Calculated properties

Calculations on 3C-SiC (space group F-43m) doped with 1.5×10²¹ cm⁻³ Sb occupying 3.12% of the Si sites (periodic array of neutral dopants, at the undoped r2SCAN lattice, no spin-orbit coupling) with r²SCAN (remark: not checked against measurements) yield a zone-folding-corrected Fermi velocity ratio v_F(doped)/v_F(undoped band) of 0.99, a retained spectral weight (unfolded band, Fermi surface) of 99 %, an antimony admixture in the band at the Fermi energy of 8.2 % and a projection of the pristine host band onto the atom the dopant replaces, at the Fermi surface of 2.3 %. Calculations on an O atom (bonded to 1 In, 2 Ga and 1 Zn; to 1 In, 1 Ga and 1 Zn without the defect; 3.26 Å from the defect) at interstitial H (charge -1; as a hydroxyl; nearest metals Ga at 2.4 Å, In at 2.7 Å, Ga at 2.7 Å, In at 2.9 Å and Ga at 3.2 Å) in amorphous phase of InGaZnO4 (3 K/ps quench) with r²SCAN (remark: not checked against measurements; a learned potential made the glass; it may ionize in a larger cell; metals trap two of the electrons, and in HSE06 such forms are almost never as stable as charge +1; without the cell's charged background, about 0.2 eV higher per unit of positive charge; with the core hole its sign may differ) yield an initial-state O 1s binding energy relative to the average for oxygen in the defect-free film of 0.16 eV and an initial-state O 1s core-level binding energy shift relative to the same atom in the defect-free structure of 0.52 eV. With optB88-vdW//r2SCAN+rVV10, we obtain for tetrakis(dimethylamido)hafnium adsorbed on a full inhibitor layer of pyridine (bound by pyridine → C5H4N* + ½ H2; 4.7 per nm²) on bare Cu(111) (1.48 nm² cell) (remark: not checked against measurements) a non-dissociative adsorption energy (negative if bound) of -0.82 eV. With rev-vdW-DF2, we obtain for the band of the C-H stretch of CH2 bonded to C and N (mixed with the symmetric C-H stretch of CH3 bonded to N; the lower in wavenumber of 2 such; 2 modes per cell) at the reacting site after the step Hf(NEtMe)4 → Hf(NEtMe)3* + NEtMe* on bare p(2x2) Si(100) slab with buckled Si–Si dimers (1.2 nm² cell) (remark: the product may have lower forms) an ω_harm (intensity-weighted mean) of 2822 cm⁻¹. With r²SCAN, we obtain for F on O's site in amorphous In-Ga oxide (In:Ga = 2:1) (mean over sites, Fermi level at the conduction band minimum, against ½F2 and ½O2) (remark: a learned potential made the glass; not checked against measurements; some of its traps are shallow in r2SCAN, and may ionise in a larger cell) a formation energy in charge state -1 of 1.41 eV. Calculations on adsorbed Cr(CO)6 on TMS-capped α-cristobalite SiO2(101), 2.4 O-TMS/nm² and 2.4 OH/nm² (coverage 0.61 per nm², intact) with r2SCAN+rVV10 (remark: one of several forms of this termination) yield a deformation energy of the surface of 0.02 eV, an adsorbate distortion energy of 0.01 eV, an interaction energy (E_int) of the distorted fragments, adsorbate and surface of -0.50 eV and a nonlocal dispersion contribution to the adsorption energy of -0.36 eV. Calculations on the aqueous-phase breaking of the Si-H bond of Si(OH)F2-H by the F⁻ ion (3 further explicit waters, etchant at 1 mol/L, associative path) with r2SCAN-D4/SMD//B3LYP-D4 (remark: this method missed its lab check) yield a Gibbs energy of activation at 25 °C taken as the largest increase from the reactants or any preceding minimum of 78.5 kJ/mol and a decadic logarithm of the Eyring–Polanyi rate per bond in s⁻¹ at 25 °C with etchant at 1 mol dm⁻³ of -1.0. Calculations on the formation of CH2CCHC* and adsorbed atomic carbon from CH2C(C)CHC* on ruthenium (0001) precovered with O at an areal density of 9.8 at./nm² (1.02 nm² cell) with harmonic transition-state theory on r2SCAN+rVV10//rev-vdW-DF2 (remark: the same calculation in rev-vdW-DF2 missed its lab check on clean surfaces' barriers; the layer rearranges into a higher form than its reference, and a lower one may exist; the barrier may be too high, as the path starts above the reactants' lowest state) yield a log10(k_1/s⁻¹), forward step, T = 200 °C of -8.5, a log10(k_1/s⁻¹), forward step, T = 300 °C of -4.7, a log10(k_1/s⁻¹), forward step, T = 400 °C of -2.1 and a base-10 logarithm of the per-site reverse rate constant in s⁻¹ at 300 °C and unit coverages of 3.1. With r²SCAN, we obtain for D019 Ni3Sn (remark: not checked against measurements) a ballistic conductance per unit area across the (0001) plane of 0.836 ×10¹⁵ S/m², a ballistic conductance per unit area across the (10-10) plane of 0.440 ×10¹⁵ S/m², a ballistic conductance per unit area across the (11-20) plane of 0.460 ×10¹⁵ S/m², a ballistic conductance per unit area across the (10-11) plane of 0.676 ×10¹⁵ S/m² and a ballistic conductance per area, mean over all planes of 0.592 ×10¹⁵ S/m². With LDA, we obtain for Pca2₁ ZrO2 with 3.12% Mg on cation sites, compensated by vacancies on 1.56% of O sites ((111) film at -3% biaxial strain, one quasi-random Zr31MgO63 cell, single domain, axis 1 the long one and 3 along the polarization as counted from fluorite) (remark: not checked against measurements) a stiffness tensor element c44 of 82 GPa, a stiffness tensor element c55 of 91 GPa and a stiffness tensor element c66 of 124 GPa. Calculations on SiI2N(CH3)2 adsorbed on Si-terminated C54-TiSi2(111) with RPBE//rev-vdW-DF2 (remark: the same calculation in rev-vdW-DF2 missed its lab check) yield a formation energy relative to CH4(g), NH3(g), SiH4(g), HI(g) and H2(g) of 0.57 eV. With r2SCAN+rVV10, we obtain for a 3-atom Cu cluster on β-Si3N4(0001) with 6.0 Si-H and 6.0 NH per nm² (unreacted with the surface) (remark: this method missed its lab check; rests on an intact structure that is metastable against reacting with the surface; the flat form may be barely stable, or a saddle) an energy of the heaped or upright form less the flat-lying form of -0.23 eV. With r2SCAN molecular dynamics, we obtain for the Mg recoil in MgO (magnesium monoxide) [Fm-3m] (bonded to 6 O, 184-atom cell at 0 K, kicked along [-0.1 0.11 -1], 8° from pointing at a bonded neighbour, on a line that passes 0.3 Å from the O atom 2.1 Å ahead) (remark: this method missed its lab check in oxides) an E_d (any lasting lattice damage) of 93.0 eV and an E_d (Frenkel defect, not necessarily of the primary knock-on atom) of 93.0 eV. Calculations on Pca2₁ HfO2 with 3.12% Be on cation sites, compensated by vacancies on 1.56% of O sites (stress-free, one quasi-random Hf31BeO63 cell, uniform polarization reversal with the polar and spacer layers swapping roles) with r2SCAN+rVV10 (remark: not checked against measurements; another path to the same state is lower) yield a ferroelectric switching energy barrier of 87.2 meV per formula unit. Calculations on the reaction CH2CHCH* → CH2CHC* + H* on Ir(111) with harmonic transition-state theory on optB88-vdW//rev-vdW-DF2 (remark: the same calculation in rev-vdW-DF2 missed its lab check on barriers) yield a log10(k_1/s⁻¹), forward step, T = 200 °C of 10.0, a log10(k_1/s⁻¹), forward step, T = 300 °C of 10.6, a log10(k_1/s⁻¹), forward step, T = 400 °C of 11.0 and a base-10 logarithm of the per-site reverse rate constant in s⁻¹ at 300 °C and unit coverages of 8.3. Calculations on dissociative electron capture by Pd(PF3) in the gas phase to form Pd⁻ and PF3 with CCSD(T)//ωB97X-D3(BJ) (remark: not checked against measurements) yield a reaction threshold energy from thermochemistry at 0 K of 1.52 eV.